First-principles data

## ZrCu3S4 [P-43m, No. 215]
DFT (LDA) results
remark: doubtful: the average over energy may be far from the value at the Fermi level itself, and can even change the other way
electronic density of states near the Fermi level (within about 0.2 eV): 0.913 states/eV per atom

## Nb4Co [I4/m]
DFT-HSE06 results
mean atomic volume: 16.3 Å^3/atom

## Cu2HgZrSe2Te2 [Fmm2, No. 42]
DFT-HSE06 results
mean atomic volume: 27.6 Å^3/atom

## Ba2Ta2O7 [Imma]
DFT-r2SCAN results
lowest zone-center optical phonon frequency (negative if imaginary): -35.08 cm-1
average high-frequency dielectric constant: 4.541
n_avg (long-wavelength limit, mean over directions): 2.131